Calculated properties

cyclic CH2CH2CH2CHCHCH adsorbed on the Ru(10-11) surface | rev-vdW-DF2 | minimum bond length from adsorbed-species carbon to surface ruthenium 2.17 Å | minimum bond length from adsorbed-species hydrogen to surface ruthenium 1.84 Å | max. C-C bond length (adsorbate) 1.53 Å | C–H bond length in the adsorbate 1.22 Å